## TiNiGe (space group P3m1), (0001) surface, another cut, no spin
r2SCAN results
γ_surf: 2.01 J m⁻²

## ScTiRuO6 (space group P312)
r2SCAN+U results
largest site-resolved magnetic moment: 1.53 Bohr magnetons
net magnetization: 0.00 T
FM stabilisation energy against the most favourable competing order: -36 meV per magnetic atom